Calculated properties

With PBEsol+DMFT, we obtain for Mn5Pt [Pmmm] a largest local d moment surviving at long times in the paramagnet of 0.725 μ_B, a largest instantaneous d-electron local moment of 2.201 μ_B and a mass enhancement m*/m of 1.657.
With PBEsol+DMFT, we obtain for Ta5 Ti3 [Im-3m] (lattice parameters set to Ta5W3 values) a largest local d moment surviving at long times in the paramagnet of 0.263 μ_B, a largest instantaneous d-electron local moment of 1.631 μ_B and a mass enhancement m*/m of 1.110.
With PBEsol+DMFT, we obtain for Fe1 Ir1 Ta1 Ti1 [F-43m] a largest local d moment surviving at long times in the paramagnet of 1.477 μ_B and a largest instantaneous d-electron local moment of 2.103 μ_B.
Calculations on Cu1 Fe2 Hf3 [P4/mmm] with PBEsol+DMFT yield a largest local d moment surviving at long times in the paramagnet of 0.226 μ_B, a largest instantaneous d-electron local moment of 1.666 μ_B and a mass enhancement m*/m of 1.175.